Calculated properties

* amorphous 5:1:3 indium-gallium-zinc oxide, Zn atom (bonded to 4 O; to 5 O without the defect; 2.54 Å from the defect) at an O vacancy holding two H (charge 0; as two H on metals; the missing O was bonded to 3 In and 1 Zn; nearest metals In at 2.0 Å, In at 2.5 Å, Zn at 2.5 Å, In at 2.7 Å and In at 2.8 Å): r2SCAN (remark: such values missed their lab check; a learned potential made the glass; includes a lasting rearrangement of the glass) C_Q (e²qQ/h) of ⁶⁷Zn 42.1 MHz, EFG asymmetry parameter η 0.24
* the gas-phase ligand exchange SiBr4 + AlH(CH3)2 → SiHBr3 + Al(CH3)2Br: ωB97X-D3(BJ) S(TS) − ΣS(isolated starting reactants) at 298 K and 1 bar for step 2 of 2 on the singlet path -169.4 J/(mol K), ZPE(TS) − ΣZPE(separated reactants) for step 2 of 2 on the singlet path 10.6 kJ/mol
* the reaction CH3* → CH2* + H* on Rh(111) precovered with 6.0 CH3 per nm², 1.01 nm² cell: harmonic transition-state theory on rev-vdW-DF2 (remark: this method missed its lab check on clean surfaces' barriers; the search may have missed a lower arrangement of the layer) base-10 logarithm of the forward reaction rate constant in s⁻¹ at 200 °C 9.2, base-10 logarithm of the forward reaction rate constant in s⁻¹ at 300 °C 9.9, base-10 logarithm of the forward reaction rate constant in s⁻¹ at 400 °C 10.4, log₁₀(k_−1/s⁻¹), reverse step, per site with θ = 1 for each reacting adsorbate, T = 300 °C 7.8
* polar orthorhombic HfO2 (space group 29) with cation-site La at 12.5% and compensating O vacancies on 3.12% of the O sublattice, zero external stress, random alloy modelled by one Hf28La4O62 SQS: r2SCAN+rVV10 (remark: not checked against measurements) lattice parameter a 5.269 Å, b-axis lattice constant 5.094 Å, c-axis lattice constant 5.146 Å
* sapphire (aluminum(III) oxide), Ce-on-Al substitution, charge state +1, free-carrier scattering neglected, defect concentration 1 × 10²⁰ cm⁻³: HSE06 (partly with r2SCAN force constants) + T-matrix and Boltzmann transport (remark: the same calculation in r2SCAN missed its lab check on dopants that give free carriers; the defect's scattering is probably a little low; may not be converged in the phonon mesh) lattice thermal conductivity perpendicular to the c axis at room temperature 24.2 W/m-K, c-axis lattice thermal conductivity κL at room temperature 25.1 W/m-K
* the reactant complex of the gas-phase protolysis TaI5 + CH3OH → Ta(CH3O)I4 + HI, singlet: ωB97M-V//ωB97X-D3(BJ) (remark: not checked against measurements) relative enthalpy ΔH at 298 K (isolated reactants taken as zero) -79.6 kJ/mol
* fluorine-on-oxygen substitutional defect in Ga2O3 (amorphous), O site, first coordination shell in the undefected structure: 3 Ga at 1.82, 1.91, 1.95 Å: DD-PBE0 (remark: a learned potential made the glass; not checked against measurements; one site in one model) O vacancy filling energy relative to ½F2 (q = 0 empty, q = +1 filled, EF at the CBM, negative if exothermic) -3.58 eV, O vacancy filling energy relative to ½F2 (q = +2 empty, q = +1 filled, EF at the CBM, negative if exothermic) -5.66 eV
* gaseous CuCl(SMe2)⁻, doublet, rearranged, anion of: chloro(dimethyl sulfide)copper: ωB97X-D3(BJ) r(Cu-Cl) 2.220 Å, r(Cu-S) 2.222 Å
* reaction Ru(cyclo[C(C(CH3)2)CHCHC(CH3)CHCH])* → Ru* + cyclo[C(C(CH3)2)CHCHC(CH3)CHCH]* on Ru(10-11): RPBE//rev-vdW-DF2 forward activation barrier from the adsorbed reactant 1.40 eV
* Al(Me-amd)(CH3)2 adsorbed on Co(0001), Me-amd: N,N'-dimethylacetamidinate: rev-vdW-DF2 (remark: this method missed its lab check on binding energies) ΔG_ads (harmonic approximation, 200 °C, 10 Pa) 0.00 eV, ΔG_ads (harmonic approximation, 300 °C, 10 Pa) 0.34 eV, ΔG_ads (harmonic approximation, 400 °C, 10 Pa) 0.68 eV
* NbRuB (Pmma), r2SCAN structure, axes b < c < a: LAK + Boltzmann transport with a constant mean free path (remark: the same calculation in r2SCAN missed its lab check; so anisotropic that a polycrystal's value can lie far from the mean) nH(295 K) from the magnitude of the mean Hall coefficient 1.25 ×10²² cm⁻³, μH/λ at 295 K (mean free path λ in nm) 3.30 cm²/(V s)
* isolated neutral Cl–Pd atom pair, most stable electronic state found, E = 0 for the dissociated atoms: scalar-relativistic LDA (remark: not checked against measurements) interaction energy at a separation of 0.25 Å 8317.4 eV, interaction energy at a separation of 0.3 Å 5524.7 eV, interaction energy at a separation of 0.35 Å 3822.5 eV, interaction energy at a separation of 0.4 Å 2661.0 eV, interaction energy at a separation of 0.45 Å 1906.2 eV, interaction energy at a separation of 0.5 Å 1402.9 eV
* wurtzite AlN with Zn on 16.7% of the cation sites and Zr on 16.7% of the cation sites, (0001) film at -3% biaxial strain, one quasi-random Al32Zn8Zr8N48 cell: r2SCAN+rVV10 mean atomic charge of Al from Bader analysis 2.50 e, mean atomic charge of Zn from Bader analysis 1.08 e, mean atomic charge of Zr from Bader analysis 2.27 e, mean atomic charge of N from Bader analysis -2.22 e
* Mo (110), bare, MoO2Cl2 adsorbed on a full inhibitor layer of butylamine (bound by BuNH2 → C4H10N* + ½ H2; 5.9 per nm²), less one molecule per cell,, lateral cell area 1.54 nm², under 10 Pa of gas: transition-state theory on r2SCAN+rVV10 (remark: not checked against measurements; it binds more strongly between the inhibitors; the adsorbed precursor is ionized, so this holds only at about one per cell; with estimated vibrations) log10 of the equilibrium fractional coverage by the intact molecule at 400 °C, ignoring reactions -6.0
* gas-phase dissociative ionization e⁻ + pyrimidine → C4H3N2⁺ (SMILES [c]1cncnc1) + H + 2 e⁻: r2SCAN-D4//ωB97X-D3(BJ) thermochemical onset at 0 K 13.50 eV
* dimer-reconstructed Si(100)-(2×1) surface with each dimer atom capped by one F, etch step (*Si)SiF3 + *Ge-F → *Si + *Ge + SiF4(g) (SiF4 leaving, with a neighbour's F; once the site has reacted with 2 F2; Ge in place of one of the site's Si neighbours), lateral cell area of 1.18 nm²: HSE06-D3(BJ)//r2SCAN+rVV10 with a ωB97M-V cluster correction (remark: r2SCAN+rVV10 missed its lab check on barriers) kinetic barrier 0.82 eV, Ea,rev (from the adsorbed products) 0.96 eV